First-principles data

According to HSE, a Ti_Si-V_N pair in β-N4Si3 (P6_3/m, hexagonal) (charge 0, spin 1/2, on the N site with 3 Si at a mean 1.73 Å, about Cs symmetry, nucleus: N with 3 Si at 1.76 to 1.77 Å and 1 Ti at 2.75 Å, 2.75 Å from the atom with the most spin) has a ¹⁴N principal hyperfine coupling constant (smallest in magnitude) of 18.0 MHz, a ¹⁴N principal hyperfine coupling constant (middle by magnitude) of 18.1 MHz, a principal ¹⁴N hyperfine coupling constant of largest magnitude of 24.7 MHz and a part of the ¹⁴N hyperfine constant a_iso due to core-electron spin polarization of -1.68 MHz.
According to HSE, an Al_Si-V_N pair in sinoite (N2OSi2) (charge -1, spin 1/2, about C1 symmetry, nucleus: N with 3 Si at 1.70 to 1.74 Å, 1.74 Å from the atom with the most spin) has a ¹⁴N principal hyperfine coupling constant (smallest in magnitude) of 24.1 MHz, a ¹⁴N principal hyperfine coupling constant (middle by magnitude) of 24.6 MHz, a principal ¹⁴N hyperfine coupling constant of largest magnitude of 30.9 MHz and a part of the ¹⁴N hyperfine constant a_iso due to core-electron spin polarization of -1.45 MHz.
At the HSE level, a B_Ga-V_Ga pair in hexagonal GaN (charge 0, spin 3/2, about C1 symmetry, nucleus: N with 3 Ga at 1.92 to 1.94 Å, 3.91 Å from the atom with the most spin) shows a ¹⁴N principal hyperfine coupling constant (smallest in magnitude) of -0.31 MHz, a ¹⁴N principal hyperfine coupling constant (middle by magnitude) of -0.36 MHz, a principal ¹⁴N hyperfine coupling constant of largest magnitude of 36.6 MHz and a part of the ¹⁴N hyperfine constant a_iso due to core-electron spin polarization of -12.6 MHz.
According to HSE, the point defect N_Al in wurtzite AlN (charge +1, spin 1/2, about Cs symmetry, nucleus: N with 1 N at 1.45 Å and 3 Al at 1.98 to 2.09 Å, 1.45 Å from the atom with the most spin, mean of 2 alike) has a ¹⁴N principal hyperfine coupling constant (smallest in magnitude) of -2.42 MHz, a ¹⁴N principal hyperfine coupling constant (middle by magnitude) of -3.19 MHz, a principal ¹⁴N hyperfine coupling constant of largest magnitude of 11.1 MHz and a part of the ¹⁴N hyperfine constant a_iso due to core-electron spin polarization of -3.24 MHz.